Simulation summary

Task: estimate the r²SCAN with HSE06 band edges result for platinum on the gallium site in Al7GaN8 (Cm) (ordered alloy, chemical potentials referenced to the elemental phases) (remark: not checked against measurements).
Answer: formation energy with the Fermi level at midgap 5.87 eV and most stable charge state with the Fermi level at midgap 0.00 e

Q: What does r²SCAN with HSE06 band edges give for a potassium interstitial in Zn4SeS3 (P-43m) (ordered alloy, chemical potentials referenced to the elemental phases) (remark: a lower state may be missing; not checked against measurements)?
A: The formation energy with the Fermi level at midgap is 1.86 eV and the most stable charge state with the Fermi level at midgap is 1 e.

Q: What does rev-vdW-DF2 with HSE06 band edges give for molybdenum on the aluminum site in rhombohedral perovskite AlLaO3 (chemical potentials referenced to the elemental phases) (remark: not checked against measurements)?
A: The formation energy with the Fermi level at midgap is 4.23 eV and the most stable charge state with the Fermi level at midgap is 2 e.

Task: estimate the HSE result for Ge on As's site in InAl3As4 (P-43m) (an ordered alloy, with the pure elements as reservoirs) (remark: not checked against measurements).
Answer: formation energy with the Fermi level at midgap 1.49 eV, most stable charge state with the Fermi level at midgap -1 e, formation energy in the 0 charge state with the Fermi level at the valence band maximum 2.14 eV and formation energy in the -1 charge state with the Fermi level at the valence band maximum 2.56 eV

Task: estimate the HSE result for selenium on the antimony site in zinc-blende GaSb (chemical potentials referenced to the elemental phases) (remark: an unsure finite-size correction; not checked against measurements).
Answer: formation energy with the Fermi level at midgap -0.12 eV, most stable charge state with the Fermi level at midgap 1 e and formation energy in the +1 charge state with the Fermi level at the valence band maximum -0.56 eV

Q: What does r²SCAN+rVV10 with HSE06 band edges give for a silicon interstitial in Al4Sb3As (P-43m) (ordered alloy, chemical potentials referenced to the elemental phases) (remark: a lower state may be missing; not checked against measurements)?
A: The formation energy with the Fermi level at midgap is 2.55 eV and the most stable charge state with the Fermi level at midgap is 2 e.

Task: estimate the rev-vdW-DF2 with HSE06 band edges result for an argon interstitial in Al2MgO4 spinel (chemical potentials referenced to the elemental phases) (remark: not converged with the cell's size; a lower state may be missing; not checked against measurements).
Answer: formation energy with the Fermi level at midgap 8.83 eV and most stable charge state with the Fermi level at midgap 0.00 e

Task: estimate the rev-vdW-DF2 with HSE06 band edges result for a platinum interstitial in CuAu-I AlGaAs2 (ordered alloy, chemical potentials referenced to the elemental phases) (remark: a lower state may be missing; not checked against measurements).
Answer: formation energy with the Fermi level at midgap 1.63 eV and most stable charge state with the Fermi level at midgap 0.00 e